Calculated properties

clean (100) surface of TiN, reaction [C5H7O2]* + Mo(NtBu)2(NMe2)2 → NMe2* + [C5H7O2]Mo(NtBu)2(NMe2)* (Mo(NtBu)2(NMe2)2 = bis(tert-butylimido)bis(dimethylamido)molybdenum) at a full inhibitor layer of acetylacetone (enol) (bound by Hacac → C5H7O2* + ½ H2; 3.4 per nm²), less one molecule per cell,, in-plane cell area 1.78 nm² by r²SCAN+rVV10 (remark: an unconfirmed saddle) -> Bader charge of the reacting Ti atom at the transition state 1.98 e, Bader charge of the reacting O atom at the transition state -1.25 e, Bader charge of the reacting Mo atom at the transition state 2.29 e, Bader charge of the reacting N atom at the transition state -1.14 e